Simulation summary

At the HSE06+D3 level, Br2ICl (space group C2/m, No. 12) (-3% biaxial strain in the (001) plane) (remark: without LO-TO splitting) shows a highest-frequency Γ mode without LO–TO splitting of 279 cm⁻¹.
At the GGA-PBEsol level, IrNaS2 (space group R-3m, No. 166) (remark: without LO-TO splitting) shows a highest-frequency Γ mode without LO–TO splitting of 343 cm⁻¹.
According to PET-MAD-S 1.6 (machine-learned potential), Sn2AgTe3 (space group Immm, No. 71) (+2% uniaxial strain along [010]) (remark: without LO-TO splitting) has a highest-frequency Γ mode without LO–TO splitting of 113 cm⁻¹.
According to GGA-PBEsol, ZnCu2GeS3Te (space group Cm, No. 8) (+3% shear strain between [001] and [010]) (remark: without LO-TO splitting) has a highest-frequency Γ mode without LO–TO splitting of 348 cm⁻¹.
At the GGA-PBEsol level, Cd2NaCsP2 (space group P-3m1, No. 164) (remark: without LO-TO splitting) shows a highest-frequency Γ mode without LO–TO splitting of 272 cm⁻¹.
At the r²SCAN level, KAg2PO3S (space group Cm) (remark: without LO-TO splitting) shows a highest-frequency Γ mode without LO–TO splitting of 1105 cm⁻¹.
According to GGA-PBEsol, Rh2PdZn3 (space group P4/mmm) (at 12 GPa) (remark: without LO-TO splitting) has a highest-frequency Γ mode without LO–TO splitting of 258 cm⁻¹.
According to EAM (force field), Fe6Co4NiPd (space group C2/m) (remark: doubtful: it relaxed to a cell whose proportions differ from the given one's by over 8%; without LO-TO splitting) has a highest-frequency Γ mode without LO–TO splitting of 323 cm⁻¹.
At the r²SCAN level, HgCd2Mg2Te5 (space group Imm2, No. 44) (+1.6% biaxial strain in the (100) plane) (remark: without LO-TO splitting) shows a highest-frequency Γ mode without LO–TO splitting of 244 cm⁻¹.
According to GGA-PBEsol, AuTi4AsO2 (space group P-6m2, No. 187) (remark: without LO-TO splitting) has a highest-frequency Γ mode without LO–TO splitting of 487 cm⁻¹.
According to GAM, RbK2OBr (space group P4/mmm, No. 123) (remark: without LO-TO splitting) has a highest-frequency Γ mode without LO–TO splitting of 233 cm⁻¹.
At the r²SCAN level, Ba4SbICl4 (space group Cm, No. 8) (+0.5% uniaxial strain along [010]) (remark: without LO-TO splitting) shows a highest-frequency Γ mode without LO–TO splitting of 187 cm⁻¹.
At the r²SCAN level, In2BaP2 (space group P63/mmc, No. 194) (remark: without LO-TO splitting) shows a highest-frequency Γ mode without LO–TO splitting of 271 cm⁻¹.
According to GGA-PBEsol, AuCuIn2Se4 (space group I-4) (remark: without LO-TO splitting) has a highest-frequency Γ mode without LO–TO splitting of 209 cm⁻¹.
According to MACE-MPA-0 (machine-learned potential), Tl3Pd2 (space group P-3m1, No. 164) (remark: without LO-TO splitting) has a highest-frequency Γ mode without LO–TO splitting of 130 cm⁻¹.
At the r²SCAN level, Ag3Ir2 (space group R-3m, No. 166) (remark: without LO-TO splitting) shows a highest-frequency Γ mode without LO–TO splitting of 181 cm⁻¹.